Simulation summary

## M-type LuTaO4 [C2/c], -1.5% uniaxial strain along [001], other dimensions held
DFT-PBEsol results
energy relative to the unstrained cell: 3.041 meV/atom
uniaxial stress, positive in tension: -5.620 GPa